First-principles data

| compound | space group | system | functional | remark | result |
|---|---|---|---|---|---|
| molybdenite (molybdenum(IV) sulfide) | P6₃/mmc | P-vacancy pair (P_S–V_S), 2H polytype, experimental lattice constants, charge state -1 | r2SCAN | such values missed their lab check, which had only other elements | defect-induced change in the 2p binding energy of one sulfur atom 5.3 Å from the center of the defect (initial-state model, relative to the perfect crystal) -0.45 eV |
| 2H-WS2 | P63/mmc | interstitial H next to interstitial H, 2H polytype, at the measured lattice, charge 0 | r2SCAN | such values missed their lab check, which had only other elements | initial-state S 2p core-level binding-energy shift relative to the perfect crystal, averaged over 6 atoms 2.4 Å from the defect center 0.02 eV; initial-state W 4f core-level binding-energy shift relative to the perfect crystal, averaged over 6 atoms 3.6 Å from the defect center 0.02 eV; initial-state S 2p core-level binding-energy shift relative to the perfect crystal, averaged over 2 atoms 3.9 Å from the defect center 0.00 eV; initial-state W 4f core-level binding-energy shift relative to the perfect crystal, averaged over 6 atoms 4.8 Å from the defect center -0.03 eV |